Simulation summary

| crystal | symmetry | theory | surface energy [J/m²] |
|---|---|---|---|
| tetragonal AcPtSi (001) | No. 129 | r²SCAN+rVV10 | 0.55 |